Simulation summary

crystal & symmetry & system & theory & remark & formation energy E_f [eV] \\
\hline
BaMg4In8 & #12 & neutral Mg_i, pure-element reservoirs, 26-atom supercell & DFT-HSE06 & doubtful: it includes the strain energy of another functional's geometry & 0.96 \\